First-principles data

compound; space group; case; method; remark; result
splitting of a free CoF2Cl molecule into neutral CoFCl and F fragments; -; -; B2GP-PLYP-D3(BJ)//ωB97X-D3(BJ); not checked against measurements; bond dissociation energy at 0 K 2.76 eV
gas-phase ion-pair formation e⁻ + InCl2(NMe3) → InCl2⁻ + NMe3⁺ + e⁻; -; -; ωB97M-V//ωB97X-D3(BJ); not checked against measurements; thermochemical threshold energy at 0 K 5.57 eV
short-circuited W(110)/Pca2_1-Hf0.5Zr0.5O2(001)/W(110) heterostructure; -; 8 cation planes thick, ordered alloy, at -1% biaxial strain, bcc W strained to fit the film, abrupt single-domain model, polarization counted from cubic fluorite, at the interface that the polarization points toward; r2SCAN+rVV10; not checked against measurements; "areal density of contacts from the film's Hf to the electrode's W 15.5 per nm²; shortest length of contacts from the film's Hf to the electrode's W 2.85 Å; mean length of contacts from the film's Hf to the electrode's W 3.29 Å"
β-Si3N4 (0001) with surface densities of 6.0 nm⁻² for NH2 and 6.0 nm⁻² for NH; -; "surface N atom (bonded to H and Si, and to Zr of the adsorbate; accepting an H bond from N, donating an H bond to N; 0.1 Å above the adsorbate-free surface's top heavy atom) beside the adsorbed product of the step N-H* + ZrCp(NMe2)3 → N-Zr(C5H5)(NMe2)2* + HNMe2, coverage 0.67 per nm²"; r2SCAN+rVV10; the product may have lower forms; "bond length N-H 1.03 Å; bond length N-Si 1.72 Å; bond length N-Zr (to the adsorbate) 2.11 Å; hydrogen-bond length from H to its acceptor (accepted from N) 2.37 Å; hydrogen-bond length from H to its acceptor (donated to N) 1.99 Å"
isolated Zn⁰–Ta⁰ atom pair; -; lowest electronic state found, relative to the separate atoms; scalar-relativistic LDA; not checked against measurements; "interaction energy (0.8 Å apart) 426.4 eV; interaction energy (0.9 Å apart) 253.8 eV"
gaseous CHFClI; -; name: chlorofluoroiodomethane; ωB97X-D3(BJ); -; "Hirshfeld charge on the C atom 0.03 e; Hirshfeld charge on the H atom 0.07 e; Hirshfeld charge on the F atom -0.08 e; Hirshfeld charge on the Cl atom -0.03 e; Hirshfeld charge on the I atom 0.01 e"
amorphous 5:1:3 indium-gallium-zinc oxide; -; "O atom (neighbours Ga at 1.84 Å (which has 4 O), Ga at 1.91 Å (3 O), In at 2.16 Å (6 O); 3.09 Å from the defect) at an O vacancy (charge 0; the missing O was bonded to 2 In, 1 Ga and 1 Zn; nearest metals Ga at 1.7 Å, Zn at 1.7 Å, In at 2.5 Å, In at 3.0 Å and Ga at 3.5 Å), 1 eV broadening, energy scale calibrated to ZnO's measured peak"; r2SCAN with a full core hole; "not checked against measurements; a learned potential made the glass"; "peak cross-section of the O K-edge absorption (1st of 4 peaks) 0.93 Mb; peak cross-section of the O K-edge absorption (2nd of 4 peaks) 0.94 Mb; peak cross-section of the O K-edge absorption (3rd of 4 peaks) 0.92 Mb; peak cross-section of the O K-edge absorption (4th of 4 peaks) 0.34 Mb"
isolated Ar⁰–Rh⁰ atom pair; -; lowest electronic state found, relative to the separate atoms; scalar-relativistic Hartree-Fock; not checked against measurements; "interaction energy (0.25 Å apart) 8615.8 eV; interaction energy (0.3 Å apart) 5733.0 eV; interaction energy (0.35 Å apart) 3960.6 eV; interaction energy (0.4 Å apart) 2752.0 eV; interaction energy (0.45 Å apart) 1975.8 eV; interaction energy (0.5 Å apart) 1458.7 eV"
HCOO(a) → CO2(a) + H(a) on the Co(0001) facet; -; -; harmonic transition-state theory on rev-vdW-DF2; this method missed its lab check on barriers; "log10 of the forward rate constant in s⁻¹ (200 °C) 5.3; log10 of the forward rate constant in s⁻¹ (300 °C) 6.6; log10 of the forward rate constant in s⁻¹ (400 °C) 7.6; log10 of the backward rate constant in s⁻¹ (300 °C, per site at unit coverages) 5.9"
bare W(110); -; F atom (bonded to Mo, and to 2 W of the surface) of intact adsorbed MoF6, coverage 0.88 per nm²; r2SCAN ΔSCF on r2SCAN+rVV10 geometries; "its lab check passed, but had no case like this; partly dissociated, with a bond stretched by over 18%; at best metastable, as a reacted form is lower"; core-level F 1s binding energy (from the Fermi level, calibrated to one measured line) 684.81 eV
Ir(111), with a quarter layer of O in fcc hollows (2×2); -; C atom (bonded to H and 2 C, and to O of the surface) of intact adsorbed aniline, coverage 0.98 per nm²; RPBE ΔSCF on r2SCAN+rVV10 geometries; "not checked against measurements; a bond of the surface opens"; core-level C 1s binding-energy shift (relative to C bonded to H and 2 C in gaseous aniline, 1.39 and 1.39 Å from its heavy neighbours, after adding the adsorbate-free surface's work function) 1.16 eV
conversion of the ring species cyclo[C(CH2CH3)CH2CH2CH2CH2CH]* to cyclo[C(CH2CH3)CH2CH2CH2CHCH]* with release of H* onto Mo(111); -; -; rev-vdW-DF2; -; "C-H distance in the transition state (breaking bond) 1.50 Å; magnitude of the transition state's imaginary frequency (rigid slab) 830 cm-1; net Bader charge on the adsorbate in the transition state -0.91 e; zero-point correction to the forward barrier -0.12 eV"
amorphous SiO2 with 4.1 × 10¹⁴ Si-CH3 groups/cm²; -; etch step (*O)2Si(CH3)2 + HCl(g) → (*O)2SiCl(CH3) + CH4(g) (HCl replacing CH3), at the Si that starts bonded to O at 1.64, O at 1.65, C at 1.84 and C at 1.85 Å, whose 1.84 Å bond breaks, 1.45 nm² cell; HSE06-D3(BJ)//r2SCAN+rVV10; "not checked against measurements; may include the release of crowding strain; one patch of a glass that a learned potential made; one site of one small amorphous model"; "reaction energy (from the separated reactants to the separated products) -1.27 eV; reaction energy (from the separated reactants to the adsorbed products, before desorption) -1.52 eV; desorption energy of the gaseous product 0.24 eV"
bare TiN(100); -; "reaction Ru(tmm)(CO)3 → Ru(tmm)(CO)2* + CO* (Ru(tmm)(CO)3 = tricarbonyl(trimethylenemethane)ruthenium) at a full inhibitor layer of butyltrihydroxysilane (bound by Si(nBu)(OH)3 → SiC4H11O3* + ½ H2; 5.6 per nm²), 1.78 nm² cell"; optB88-vdW//r2SCAN+rVV10; "not checked against measurements; a surface atom is drawn up, over an unknown barrier; from a constrained structure, not a true saddle; its electronic state is in doubt"; activation barrier (from the adsorbed state) 10.09 eV
O-vacancy defect near the interface of an amorphous HfO2 film on amorphous InGaZn4O7; -; 0.6 Å into the amorphous InGaZn4O7 from interface 1, total charge +2, reaction: H in the O vacancy + H on a nearby anion → the vacancy + H2; HSE06 + transition-state theory with a kT/h prefactor; "one path at one site in one model; not checked against measurements"; "log10 of the zero-point-corrected forward rate per second (at 125 °C) 3.3; log10 of the zero-point-corrected forward rate per second (at 400 °C) 7.4"
hexagonal La2O3; P-3m1; defect pair of interstitial H and a La-site vacancy, charge -2, atom: O with 1 H at 0.97 Å and 3 La at 2.52 to 2.55 Å, 1.0 Å from the defect; r2SCAN ΔSCF; such values missed their lab check; "core-level O 1s binding-energy shift (relative to the same site in the perfect crystal) 1.87 eV; core-level O 1s binding-energy shift (relative to the mean over O's sites in the perfect crystal) 2.00 eV; initial-state part of the O 1s shift (relative to the same site in the perfect crystal) 0.83 eV; final-state (screening) part of the O 1s shift (relative to the same site in the perfect crystal) 1.04 eV"